{"formula": "hexagonal La2O3", "case": "(Hf_La–Y_La) defect complex, charge +1, on the O site with 4 La at 2.37 to 2.45 Å, atom: Y with 7 O at 2.24 to 2.60 Å, part of the defect", "xc": "HSE06 ΔSCF on r²SCAN geometries", "remark": "such values missed their lab check, which had only other elements", "Y 3d XPS chemical shift vs. Y on the La site (q = 0) [eV]": -0.10}
{"formula": "excess Ag atom in non-crystalline Ta39Al14N47", "case": "relaxed from the largest voids, mean over sites", "xc": "RPBE on r²SCAN geometries", "remark": "not checked against measurements; a learned potential made the glass", "E_sol vs. bulk Ag [eV]": 2.41}
{"formula": "rutile TiO2", "case": "(Al_Ti–F_O) defect complex, charge -1, spin 1/2, about C1 symmetry, nucleus: O with 3 Ti at 1.88 to 2.03 Å, 2.03 Å from the atom with the most spin, mean of 2 alike", "xc": "hybrid DFT (HSE06)", "p-orbital spin population in the atom's PAW sphere [electrons]": -0.008}
{"formula": "clean Al(111) single-crystal surface", "case": "ordered monolayer of the carboxylic acid C7H6O2 (R-COOH → RCOO* + ½ H2, R = phenyl), 4.15 molecules per nm², 2 per cell", "xc": "rev-vdW-DF2", "remark": "this kind of calculation missed its lab check", "molecular layer thickness, taken as the vertical distance from the uncoated surface's top atom to the layer's top atom, H not counted [Å]": 6.9}